Calculated properties

We ran r²SCAN ΔSCF on an O atom (neighbours Ga at 1.85 Å (which has 4 O), Zn at 1.89 Å (3 O), Zn at 1.98 Å (4 O); 3.93 Å from the defect) at an O vacancy (charge +2; the missing O was bonded to 2 Ga and 1 Zn; nearest metals Zn at 1.8 Å, Ga at 2.2 Å, Ga at 2.3 Å, Zn at 2.9 Å and Zn at 3.4 Å) in am-InGaZnO4 (remark: not checked against measurements; a learned potential made the glass; without the cell's charged background, about 0.2 eV higher per unit of positive charge) and found that its ΔE_B(O 1s) with respect to the pristine-film O average is 0.41 eV.
We ran PBEsol on rescaled r²SCAN geometries on the boron interstitial in TiAl (space group P4/mmm, no. 123) (most stable site, B next to 2 Al and 4 Ti, B taken from α-rhombohedral B) (remark: not checked against measurements; run without spin, though r2SCAN would give the crystal moments) and found that its solution energy E_sol excluding zero-point energy is 0.05 eV.
We ran HISS on N occupying the oxygen site in amorphous 3:1:1 In-Ga-Zn oxide (at an O site originally bonded to Zn at 1.91 Å, Zn at 1.94 Å, In at 2.10 Å) (remark: a learned potential made the glass; not checked against measurements, and a related check on crystals missed; a single hole may be bound too weakly; one site in one model; may include the glass's own relaxation; includes a lasting rearrangement of the glass) and found that its (0/+) charge transition level below the CBM is 1.82 eV and its (0/+) charge transition level above the VBM is 1.30 eV.
When an O atom (neighbours Zn at 1.94 Å (which has 5 O), In at 2.04 Å (6 O), In at 2.05 Å (5 O); 3.16 Å from the defect) at an O vacancy (charge 0; the missing O was bonded to 3 In and 1 Zn; nearest metals In at 1.9 Å, In at 2.0 Å, In at 2.4 Å, Zn at 2.7 Å and Ga at 3.6 Å) in a-In–Ga–Zn–O with cation ratio In:Ga:Zn = 4:1:1 is calculated with HSE06 ΔSCF on r²SCAN geometries (remark: not checked against measurements; a learned potential made the glass; it may ionize in a larger cell), the ΔE_B(O 1s) with respect to the pristine-film O average is -0.84 eV.